{"compound": "Ca6Sr2P", "space_group": "Fm-3m, cubic", "method": "r2SCAN", "plasma frequency [eV]": 1.92, "rms Fermi velocity [×10⁵ m/s]": 2.84, "resistivity times mean free path [×10⁻¹⁶ Ω m²]": 44.1, "spin polarisation of current [%]": -78}
{"compound": "Cu3NiLa2Sb4", "space_group": "P-4m2, tetragonal", "method": "r2SCAN", "plasma frequency [eV]": 4.39, "rms Fermi velocity [×10⁵ m/s]": 8.51, "resistivity times mean free path [×10⁻¹⁶ Ω m²]": 24.0, "lowest plasma frequency [eV]": 1.77, "highest plasma frequency [eV]": 5.23, "resistivity times mean free path along best axis [×10⁻¹⁶ Ω m²]": 17.7}